First-principles data

| Compound | Space group | Case | Method | ¹⁷O isotropic hyperfine coupling constant [MHz] | ¹⁷O anisotropic hfi parameter (A∥ − a)/2 [MHz] | Electric quadrupole interaction constant eQV_zz/h of O-17 [MHz] | N↑ − N↓ in the atom's Voronoi cell [electrons] |
|---|---|---|---|---|---|---|---|
| monoclinic HfO2 | No. 14 | substitutional technetium impurity at the hafnium site, charge -1, spin 1, about C1 symmetry, nucleus: O with 3 Hf at 2.12 to 2.23 Å and 1 Tc at 2.23 Å, 2.23 Å from the atom with the most spin | PBEsol on HSE06 geometries | -6.54 | -2.05 | -1.64 | 0.033 |